Simulation summary

crystal; space group; theory; plasma frequency [eV]; rms Fermi velocity [×10⁵ m/s]; resistivity times mean free path [×10⁻¹⁶ Ω m²]; lowest plasma frequency [eV]; highest plasma frequency [eV]; resistivity times mean free path along best axis [×10⁻¹⁶ Ω m²]
NiRh6Pt5; Immm; r2SCAN; 5.88; 3.72; 5.94; 5.79; 5.97; 5.66
Pd6PtIn; C2/m; r2SCAN; 4.00; 3.15; 11.4; 3.59; 4.38; 9.26
ScHfGe4; Amm2; r2SCAN; 4.39; 7.19; 19.7; 2.89; 5.20; 14.8
Ag3InCl8; C2/m; r2SCAN+rVV10; 1.34; 1.89; 54.1; 0.37; 1.69; 33.8
Sc2NS; P6_3/mmc; r2SCAN; 3.83; 4.39; 15.2; 1.54; 4.56; 10.8
Hf2MoFe5B2 (hafnium molybdenum iron boride); P4/mbm; r2SCAN; 1.90; 2.38; 34.8; 1.29; 2.74; 17.2
intermetallic Sc3Mg; Immm; r2SCAN; 2.46; 2.48; 21.5; 2.10; 2.93; 16.1
intermetallic CaMgIn2; P4/mmm; r2SCAN; 6.43; 11.6; 14.6; 4.44; 7.22; 11.9
Sr3Pd7Ag2; R-3m; r2SCAN; 3.06; 4.48; 25.2; 2.58; 3.27; 22.2
intermetallic Sr2MgPt2Al; Ibam; r2SCAN; 3.65; 4.84; 20.1; 2.27; 4.22; 15.5
Ba2Pt3AgBi4; P-4m2; r2SCAN+rVV10; 3.60; 5.50; 22.9; 2.48; 4.05; 18.7
ScCuGe (scandium copper germanide); Pnma; r2SCAN; 1.70; 3.00; 55.3; 1.18; 2.00; 40.5
LiRuO4; Cmcm; r2SCAN; 1.11; 0.97; 42.7; 0.89; 1.44; 25.9
intermetallic Ni8Pt2Sn; C2/m; r2SCAN; 4.09; 2.62; 11.2; 3.73; 4.30; 9.54
Cr3NbS8 (chromium niobium sulfide); R-3m; r2SCAN; 1.45; 1.60; 43.5; 1.41; 1.47; 40.4
intermetallic BaZn3Sn3; R-3m; r2SCAN; 2.25; 3.81; 40.5; 1.40; 2.57; 32.1
Sn6As2TeSe3; C2/m; r2SCAN+rVV10; 4.24; 6.73; 19.8; 3.77; 4.51; 17.9
intermetallic AgAl3; P2/c; r2SCAN; 8.56; 12.0; 8.40; 8.37; 8.91; 7.86
intermetallic BaAu2Al; Pnma; r2SCAN; 3.15; 4.68; 25.2; 2.51; 3.68; 17.7
La6SiAs2Se3; C2/m; r2SCAN+rVV10; 3.52; 6.58; 26.7; 3.45; 3.59; 25.6
La4IrPTe2; P2/m; r2SCAN+rVV10; 2.08; 2.63; 31.8; 1.60; 2.28; 26.4
Ti6VIr5; Cmmm; r2SCAN; 4.06; 4.68; 14.2; 2.90; 5.55; 7.70
TaNb2Te2Se4; P3m1; r2SCAN+rVV10; 1.50; 2.29; 55.4; 0.14; 1.83; 37.1
intermetallic ScFe2Ga; Pmma; r2SCAN; 3.65; 3.72; 15.9; 3.21; 4.11; 13.9